Calculated properties

- SnHg2ZnTe4 (P-4m2): MS-B86bl formation energy from the elements -0.18 eV atom⁻¹
- Y2SbAs (P4/mmm): r²SCAN polycrystalline transverse sound velocity 2.881 km/s, elastic-constant Debye temperature TD 315.2 K
- LiLaTe2 (P-3m1): GGA-PBEsol calculated VBM–CBM gap 1.00 eV
- Mg2GeSiAs4 (I-4): r²SCAN average electron effective mass 0.53 m0